First-principles data

Q: What does SevenNet-0 (machine-learned potential) give for Al4SnO8 (C2/m) (+0.75% biaxial strain in the (001) plane)?
A: The mean atomic volume is 11 A^3/atom.

Task: estimate the SevenNet-0 (machine-learned potential) result for Ga2AlSb3 (P3m1, trigonal).
Answer: mean atomic volume 30 A^3/atom